DFT results

Within r2SCAN+rVV10, the etch step (*Si)2SiF2 + HF(g) + HF(g) → (*Si)SiF3 + *SiH + HF(g) (HF breaking the Si-Si back bond, with a second HF as the proton's relay; once the site has reacted with 1 HF) on (2×1)-reconstructed Si(100) carrying one H on every dimer atom (1.18 nm² surface cell) (remark: not checked against measurements; other bonds change too) is found to have an energy change of reaction, separated reactants to products after desorption of -1.29 eV, a reaction energy from the separated reactants to the adsorbed products, before desorption of -1.53 eV and an E_des(product) of 0.24 eV.
Within PBEsol ΔSCF on r2SCAN+rVV10 geometries, a Cl atom (bonded to Al, and to Ru of the surface) of intact adsorbed AlMe2Cl on adsorbate-free Ru(0001) (surface coverage 0.99 nm⁻²) (remark: its lab check passed, but had no case like this; at best metastable, as a reacted form is lower) is found to have an EB(Cl 2p3/2) (EF = 0, calibrated to one experimental line) of 198.96 eV.
SiCl2 adsorbed on Ru/Si-terminated CsCl-type RuSi(110) was studied in detailed balance with unit sticking on rev-vdW-DF2 (remark: this method missed its lab check on binding energies), where its log10 of the desorption rate constant in s⁻¹ at 200 °C equals -9.3, its log10 of the desorption rate constant in s⁻¹ at 300 °C equals -4.8 and its log10 of the desorption rate constant in s⁻¹ at 400 °C equals -1.6.
Within a collision-limit estimate on ωB97M(2)//PBE0-D3(BJ), the gas-phase reaction [Zn(Me-amd)2]2 → 2 Zn(Me-amd)2 (Me-amd: N,N'-dimethylacetamidinato) (remark: not checked against measurements) is found to have a log10 of an upper bound on the high-pressure rate constant in s⁻¹ at 200 °C of 6.5, a log10 of an upper bound on the high-pressure rate constant in s⁻¹ at 300 °C of 9.1 and a log10 of an upper bound on the high-pressure rate constant in s⁻¹ at 400 °C of 11.0.
Within ωB97X-D3(BJ), the gas-phase oxidative addition Rh(acac) + N2H4 → Rh(acac)(NH2)2 (acac: acetylacetonate) is found to have a r(N···N) in the product, broken bond of 2.71 Å, a Mayer index of the scissile N–N bond after cleavage, in the product of 0.00, a new Rh–N bond length in the product of 1.88 Å, a BO_Mayer(Rh–N) of the new bond in the product of 1.13 and a q(Rh) (Hirshfeld, product) of 0.42 e.
Within PBE0-D3(BJ) on r2SCAN+rVV10 geometries, one N2 molecule in organosilicate glass (SiCOH) with one methyl group to three Si (modelled as Si30C10O55H30) (at one cell's bottleneck, centred 1.79 Å from the nearest atom of the undisturbed glass, closest contact N to H 2.48 Å) (remark: not checked against measurements; the glass is a bond-switching model; what the saddle joins is unconfirmed; the top is approximate, as no saddle converged) is found to have a bottleneck energy of the easiest permeation path through the glass, relative to the permeant in vacuum of 0.03 eV and a migration energy Em (deepest site to the peak of the lowest-barrier path across the glass) of 0.26 eV.
Within transition-state theory on r2SCAN+rVV10 (no better than guessing on published processes), the initial uptake of Mo(CO)6 after the inhibitor pyridine (100 Pa; a full layer wherever it stays) on adsorbate-free Mo(110) against non-crystalline Si3N4 with 4.3 NH2 and 4.3 NH per square nanometre (precursor supplied at 10 Pa) (remark: this method missed its lab check on sticking probabilities; first steps on ideal surfaces, not a film's selectivity; one patch of a glass that a learned potential made; the slab has a lower form; this approach missed its lab check on selectivity; uptake on Mo(110) is rough) is found to have a log10(R_Mo(110)/R_Si3N4) for uptake at 150 °C of -28.8, a log10(R_Mo(110)/R_Si3N4) for uptake at 250 °C of -24.0 and a log10(R_Mo(110)/R_Si3N4) for uptake at 350 °C of -20.6.
Within r²SCAN, a free-standing 0.46 nm diameter [100] nanowire of Mo2N (I4_1/amd, No. 141) (6 atoms per unit cell, composition Mo4N2) (remark: not checked against measurements; magnetic here, unlike the bulk, perhaps spuriously) is found to have an energy per atom relative to the bulk crystal at 0 K of 1.531 eV/atom and an excess energy per unit nominal surface area at 0 K of 2.38 J m⁻².
Within HSE06+rVV10 on r2SCAN+rVV10 geometries, single Ni atom on suspended single-layer 1T-HfS2 with one V_S in the top face (adsorbed from above, 47-atom sheet supercell) is found to have a HOMO energy relative to the vacuum level on the atom's side of -6.98 eV and a lowest unoccupied eigenvalue aligned to the electrostatic vacuum potential on the atom's side of -4.78 eV.
Within r²SCAN, an O atom (bonded to 4 In; 3.16 Å from the defect) at an O vacancy (charge 0; the missing O was bonded to 3 In and 1 Ga; nearest metals Ga at 1.6 Å, In at 1.8 Å, In at 2.4 Å, In at 2.7 Å and In at 3.4 Å) in amorphous mixed oxide of indium, gallium and zinc in the atomic proportions 3:1:1 (remark: such values missed their lab check; a learned potential made the glass) is found to have a C_Q (e²qQ/h) of ¹⁷O of 1.64 MHz and an EFG asymmetry parameter η of 0.47.
Randomly placed Cl atoms on Cu sites in Cu (Fm-3m, No. 225) (c = 2.9/100 per lattice site, no phonons, direction-averaged) was studied in LDA + Kubo-Greenwood on PBEsol geometries (remark: not checked against measurements), where its electrical resistivity in the T → 0 limit equals 20.4 μΩ-cm and its residual resistivity per unit defect concentration equals 7.1 μΩ cm per % of sites.
Ti-doped antipolar orthorhombic Pbca HfO2 with 6.25% of the cation sites occupied by Ti (Hf30Ti2O64 SQS supercell, one configuration, matched to the polar phase's (001) plane at -2% biaxial strain, own lowest-energy orientation) was studied in LDA (remark: not checked against measurements), where its relative energy (polar Pca2_1 film = 0) equals -46.3 meV per formula unit.
Within optB88-vdW//rev-vdW-DF2, the reaction Mo(CH2CCH2)Cp(CO)2* → MoCp(CO)2* + CH2CCH2* on Mo(111) (remark: the same calculation in rev-vdW-DF2 missed its lab check) is found to have a forward activation barrier from the adsorbed reactant of 0.69 eV.
Within r2SCAN+rVV10//rev-vdW-DF2, the surface reaction CH2NH2_ads → CHNH2_ads + H_ads on CoAl(110), Al/Co termination (remark: not checked against measurements; the slab's lower magnetic state isn't used) is found to have a ΔE_rxn (species adsorbed separately) of -0.45 eV.
Within HSE, V_GaH_2 near the interface of amorphous HfO2 on amorphous InGa3Zn2O8 (z = 3.0 Å into amorphous InGa3Zn2O8, with z = 0 at interface 1) (remark: one site in one model) is found to have a M_tot (spin) for charge state 0 of 1 μB and a peak single-atom spin from Hirshfeld population analysis, on O, in the 0 charge state of 0.82 μB.
the gas-phase dissociative ionization e⁻ + WF5(OiPr) → WF5 + OiPr⁺ (rearranged) + 2 e⁻ was studied in PBE0-D3(BJ)//ωB97X-D3(BJ) (remark: not checked against measurements), where its thermodynamic threshold energy at 0 K equals 9.59 eV.
CH2NH(a) → CH2(a) + NH(a), IrAl(110), Al/Ir termination was studied in rev-vdW-DF2, where its TS C···N distance (bond cleavage) equals 2.17 Å, its ν‡ (magnitude of the imaginary frequency, fixed slab) equals 285 cm-1, its net adsorbate charge at the transition state from Bader analysis equals -1.26 e and its ΔZPE‡ (forward) equals -0.10 eV.
A C atom (bonded to 3 H and Pt; 5.4 Å above the adsorbate-free surface's top heavy atom) of intact adsorbed Pt(MeCp)Me3 on (2×2) phase of fcc-site O on Ir(111) at 1/4 ML coverage (surface coverage 0.98 nm⁻²) was studied in r2SCAN ΔSCF on r2SCAN+rVV10 geometries (remark: not checked against measurements), where its initial-state part of the C 1s shift (relative to C bonded to 3 H and Pt in gaseous Pt(MeCp)Me3, after adding the adsorbate-free surface's work function) equals 2.34 eV.
Within r2SCAN ΔSCF on HSE06 geometries, an O atom (bonded to 1 H at 0.97 Å and 2 Al at 1.87 to 1.88 Å; bonded to the added H; 2.7 Å into the amorphous Al2O3 from the interface) at an O vacancy with added 2 H (charge +4; 1.6 Å into the amorphous Al2O3 from the interface) in a stack of non-crystalline Al2O3 layer over a non-crystalline InGaZn4O7 underlayer (remark: atoms' shifts narrowly missed their lab check; one small model of the interface; includes a wider rearrangement of the stack; atoms move off their sites; the passivant doesn't stay bonded at the defect) is found to have a ΔBE (O 1s, same atom, with defect minus without) of 2.91 eV.
Within RPBE on rescaled r2SCAN geometries (VASP), Sn on Au's site at the intrinsic stacking fault on (111) in Au (Fm-3m, No. 225) (remark: not checked against measurements) is found to have a ΔE_seg (site adjacent to the fault plane, nearest position, negative = segregation favored) of -0.074 eV.
Within HSE, tungsten at an interstitial site (W_{i}) in monoclinic As2Se3 (remark: a lower state may be missing; this method missed its lab check on levels) is found to have a free-to-bound emission linewidth at 300 K (electron capture in charge state +1) of 0.22 eV.
Within r2SCAN+rVV10, one H2 molecule in a-ZrO2 (lowest-energy interstitial site of one cell, centre 2.39 Å from the nearest pristine host atom, shortest contact with the host H···O 2.18 Å, static configuration) (remark: a learned potential made the glass; for the intact gas, which may also react with the glass) is found to have a harmonic vibrational frequency of the guest's highest mode with the glass atoms frozen of 4180 cm-1, a 2nd highest harmonic eigenfrequency of the guest with the glass immobilised of 840 cm-1, a 3rd highest harmonic eigenfrequency of the guest with the glass immobilised of 660 cm-1, a 4th highest harmonic vibrational wavenumber of the guest in the rigid glass of 470 cm-1, a 5th highest harmonic vibrational wavenumber of the guest in the rigid glass of 380 cm-1 and a 6th highest harmonic vibrational wavenumber of the guest in the rigid glass of 180 cm-1.
palladium at the commensurate interface between Cu(111) and the Ta-terminated (0001) surface of trigonal Ta2N (A = 0.72 nm² per solute, coincidence lattice of 13:9 surface meshes, azimuthal rotation 13.9°, Ta2N strained by -1.2% and -1.2%) was studied in r²SCAN (remark: not checked against measurements; an idealized interface, with no sites tried inside the Ta2N; the conductor would break within itself first), where its surface segregation energy E_seg^surf relative to substitution in bulk Cu, solute on the Cu fracture surface (negative if bound) equals -0.20 eV.
the gas-phase dissociative ionization e⁻ + SeH(tBu) → SeH⁺ + tBu + 2 e⁻ was studied in B2GP-PLYP-D3(BJ)//ωB97X-D3(BJ) (remark: not checked against measurements), where its thermodynamic threshold energy at 0 K equals 12.21 eV.
the aqueous conversion of [FeF2(H2O)4] (octahedral, quintet) to [FeF2(H2O)2] (tetrahedral, quintet) (water in the balanced reaction taken as liquid) was studied in r2SCAN-D4/SMD//B3LYP-D4 with no outer waters (remark: not checked against measurements), where its Gibbs energy change under standard-state conditions at 25 °C equals 11.9 kJ mol⁻¹.
Within optB88-vdW//r2SCAN+rVV10, MoCl5 adsorbed on a full inhibitor layer of ethanol (bound by EtOH + OH* → C2H5O* + H2O; 4.7 per nm²) on non-crystalline Ta2O5 with 4.7 surface OH groups per square nanometer (1.27 nm² supercell) (remark: not checked against measurements; it binds more strongly between the inhibitors; one patch of a glass that a learned potential made; the slab has a lower form) is found to have an E_ads of the molecule (negative = bound) of -0.70 eV.
a two-atom system of uncharged V and Ag in free space (state: lowest found, energy reference: free atoms) was studied in scalar-relativistic CCSD(T) (remark: not checked against measurements; less sure, as one determinant describes the pair poorly), where its interaction energy ΔE_int at 1.8 Å equals 3.264 eV and its interaction energy ΔE_int at 2 Å equals 0.529 eV.
S on the Si site at the (113) twin boundary in C54 TiSi2 (Si site, 2.1 Å from GB plane, Γ = 1/(0.72 nm²), axes a < b < c) was studied in r²SCAN (remark: not checked against measurements), where its solute segregation energy, referenced to a substitutional site in bulk TiSi2 (negative values favour segregation) equals -0.29 eV.
Within PBEsol on HSE06 geometries, the nitrogen–vacancy complex (N_{As}–Va_{As}) in GaAs (charge 0, spin 1/2, about C1 symmetry, nucleus: As with 4 Ga at 2.43 to 2.56 Å, 2.56 Å from the atom with the most spin) (remark: this charge is never the stable one; the isotropic part lacks core polarization; in a test radical the isotropic part was over 25% off the all-electron value) is found to have an isotropic hyperfine coupling to arsenic-75 of 145 MHz and an axial hyperfine interaction parameter b for ⁷⁵As (where A∥ = a + 2b) of 19.4 MHz.
Ta(CH3)3Cl2 on Al-terminated Al3Ta(110) was studied in detailed balance with unit sticking on r2SCAN+rVV10//rev-vdW-DF2 (remark: the same calculation in rev-vdW-DF2 missed its lab check on binding energies; an adsorbed state has a lower form, perhaps behind a barrier), where its log10 of the desorption rate constant in s⁻¹ at 200 °C equals 11.2, its log10 of the desorption rate constant in s⁻¹ at 300 °C equals 12.1 and its log10 of the desorption rate constant in s⁻¹ at 400 °C equals 12.7.
Within ωB97X-D3(BJ), gaseous TaF3⁻ (doublet, anion of: tantalum trifluoride) is found to have a zero-point energy of 0.128 eV.
Within PBEsol at r2SCAN's lattice, the titanium–carbon complex (Ti_{Si}–C_{i}) in 4H-SiC (4H polytype, charge state +2, point group Cs) is found to have a bond length r(C–C) in the defect center of 1.288 Å.